First-principles data

CoSi in P213, Hf on Si's site by RPBE (remark: not checked against measurements) => formation energy relative to that of Hf's most stable site (extreme Co-rich limit, where a native defect costs no energy) 0.00 eV, formation energy relative to that of Hf's most stable site (extreme Si-rich limit, where a native defect costs no energy) 0.00 eV, formation energy relative to that of Hf's most stable site (chemical potentials midway between their two extremes) 0.00 eV